Calculated properties

## the aqueous oxidation of the Ge-Si bond of Ge(OH)3-SiH3 (a cluster model of SiGe) by peracetic acid with HF, 3 further explicit waters, etchant at 1 mol/L, its parts already together, multistep oxidation
r²SCAN-D4/SMD//B3LYP-D4 results
remark: this method missed its lab check
Gibbs energy of the ninth transition state relative to the separated reactants (Ge-O forms, O-O breaks and 3 H transfers, 25 °C): -3.4 kJ/mol
Gibbs free energy of the product complex relative to the separated reactants at 25 °C: -442.8 kJ/mol